First-principles data

When Pt2ZnAg [P4/mmm, no. 123] (-1% equibiaxial strain in (001)) is calculated with DFT-PBE (remark: without LO-TO splitting), the maximum zone-center phonon frequency (no LO-TO splitting) is 211 1/cm.

When TaSi3C3Sn [Pmm2, no. 25] is calculated with DFT-PBE, the ΔE_f is 0.29 eV per atom.

We ran hybrid DFT (HSE06) on SrCdZnAs2 [P3m1] (+2% biaxial strain in the (0001) plane) and found that its calculated bandgap is 0.68 eV.

We ran DFT (r2SCAN) on Rb12IClBr10 [C2/m, no. 12] (P = 4.5 GPa) (remark: doubtful) and found that its hole effective mass (harmonic mean over directions) is 1.087 m_0.

When ordered In0.5Al0.5BSb2 [Cm, no. 8] (-3% equibiaxial strain in (001)) is calculated with DFT-PBEsol, the cell length a is 13.59 Å, the cell length b is 3.915 Å, the lattice parameter c is 7.189 Å, the density is 5.705 g/cm³, the average nearest-neighbour interatomic distance is 2.372 Å and the minimum distance from Sb to its nearest neighbors is 2.240 Å.

When ordered Sn0.25Ge0.25Si0.5O2 [Pm, no. 6] (+1% equibiaxial strain in (010)) is calculated with DFT (LDA), the calculated bandgap is 2.49 eV.

We ran DFT (LDA) on Ga3AlPAs3 [Amm2] (-0.8% uniaxial strain along [010]) and found that its volume is 21.5 Å³ per atom.

We ran r2SCAN+D3(BJ) on PtTe2 (platinum ditelluride) [P-3m1, no. 164] (+2% uniaxial strain parallel to [0001]) (remark: without LO-TO splitting) and found that its maximum zone-center phonon frequency (no LO-TO splitting) is 171 1/cm.

When NbMnFe4 [P-6m2] (+2% biaxial strain in the (0001) plane) is calculated with PET-OMat-S (machine-learned potential), the volume is 12.7 Å³ per atom.

When AuAg2Cd [Fm-3m, no. 225] is calculated with DFT (r2SCAN), the lowest zone-centre optic mode frequency (negative when imaginary) is 93.54 1/cm.

We ran DFT-PBEsol on B2SbAs [R3m, no. 160] and found that its calculated smallest valence-to-conduction band gap at the same k-point is 1.140 eV.

We ran PBE+D3(BJ) on ordered BiSbS1.5Te1.5 [R3m, no. 160] (remark: doubtful: the k-points may have missed a band edge, or a crossing of bands) and found that its electron effective mass is 0.58 m_0.

When ordered K0.5Rb0.5CdF3 [Fm-3m, no. 225] is calculated with DFT-PBE, the Voigt–Reuss–Hill shear modulus is 21.86 GPa, the Hill-averaged Young's modulus is 57.72 GPa, the C11 is 102.5 GPa, the C12 is 29.00 GPa, the C44 is 15.22 GPa and the Poisson's ratio ν_H in the Hill approximation is 0.320.

When ordered PbTe0.5S0.5 [R-3m, no. 166] is calculated with PET-OMat-S (machine-learned potential), the Voigt–Reuss–Hill shear modulus is 20.84 GPa, the Hill-averaged Young's modulus is 53.34 GPa, the C11 is 67.33 GPa, the C12 is 23.87 GPa, the C13 is 32.01 GPa and the C33 is 53.23 GPa.

When EuIn2As2 [P63/mmc] is calculated with PBE+D3(BJ)+U, the highest spin moment of any atom is 6.730 Bohr magnetons.

When CoNiGeSi [Pmm2] is calculated with DFT-PBEsol, the ΔE_f is -0.37 eV per atom.

We ran PBE+D3(BJ) on TaW3S2Se6 [Pm, no. 6] (-1.5% uniaxial strain parallel to [001]) and found that its volume is 19.2 Å³ per atom.

When CdZrO2Se [P4/mmm, no. 123] (lattice fixed to that of CdTiO2Se) is calculated with DFT-PBEsol, the average nearest-neighbour interatomic distance is 2.210 Å and the average distance from the Zr site to its 4 nearest neighbors is 1.900 Å.

We ran SCAN on HfPt6Si6 [P6/mmm, no. 191] (P = 10 GPa) and found that its calculated bandgap is 0.00 eV.

When a sheet of Sn3Se4S2 (uniaxially strained in-plane by +2%, normal to a shortest lattice vector) is calculated with DFT (r2SCAN), the hole effective mass (harmonic mean over directions) is 0.463 m_0, the energy difference ΔE with respect to the unstrained lattice is 3.191 meV atom⁻¹ and the uniaxial stress as force per unit width (positive for tension) is 1.231 N/m.

When WSiC2 [P3m1, no. 156] (P = 16 GPa) is calculated with DFT (r2SCAN), the near-Fermi-level density of states (DOS, window half-width ≈ 0.4 eV) is 0.302 states/eV per atom.

We ran revPBE on omega-titanium and found that its calculated bandgap is 0.00 eV. Experimentally, Ti (hexagonal) has a band gap of 0 eV (a metal, no gap).

We ran GFN1-xTB (tight binding) on Ga3AlAs4 [Amm2] (at 8 GPa) (remark: without LO-TO splitting) and found that its maximum zone-center phonon frequency (no LO-TO splitting) is 390 1/cm.

When CuAu-ordered AgInSe2 [P-4m2] (+3% biaxial strain in the (110) plane) is calculated with DFT-PBEsol, the energy difference ΔE with respect to the unstrained lattice is 5.384 meV atom⁻¹ and the mean biaxial stress (tension positive) is 1.101 GPa.

When a sheet of ordered W0.5Mo0.5S2 (+1.5% in-plane uniaxial strain perpendicular to the shortest lattice vector, other dimensions fixed) is calculated with PET-MAD-S 1.6 (machine-learned potential), the energy difference ΔE with respect to the unstrained lattice is 2.837 meV atom⁻¹ and the uniaxial stress as force per unit width (positive for tension) is 2.051 N/m.

When Mg2CuHgO4 [R3m] is calculated with PBE+D3(BJ), the density is 7.396 g/cm³, the average nearest-neighbour interatomic distance is 2.134 Å, the cell length a is 3.049 Å, the lattice parameter c is 31.52 Å and the average distance from the Cu site to its 6 nearest neighbors is 2.103 Å.

When ordered Mg0.5Zn0.5O [P4/mmm, no. 123] (-1.5% equibiaxial strain in (001)) is calculated with PET-OMat-S+D3(BJ) (machine-learned potential), the energy difference ΔE with respect to the unstrained lattice is 4.222 meV atom⁻¹ and the mean biaxial stress (tension positive) is -4.865 GPa.

When ZnScAlO4 [R3m, no. 160] is calculated with DFT-PBEsol (remark: without LO-TO splitting), the maximum zone-center phonon frequency (no LO-TO splitting) is 777 1/cm.

We ran DFT-PBE on Ru3PtNiSi5 [P4mm, no. 99] and found that its calculated bandgap is 0.00 eV.

When RbPb2AsBr2 [P-6m2] is calculated with GW (G0W0@PBE), the calculated smallest valence-to-conduction band gap at the same k-point is 0.374 eV.

When ordered Ba0.5Sr0.5TeO3 [Pm, no. 6] is calculated with SevenNet-l3i5+D3(BJ) (machine-learned potential), the ΔE_f is -2.02 eV per atom.

When HfVPtSe6 [P3m1, no. 156] is calculated with PBE+D3(BJ), the near-Fermi-level density of states (DOS, window half-width ≈ 0.2 eV) is 0.327 states/eV per atom, the spin polarization near E_F is 65.13 % and the highest spin moment of any atom is 1.397 Bohr magnetons.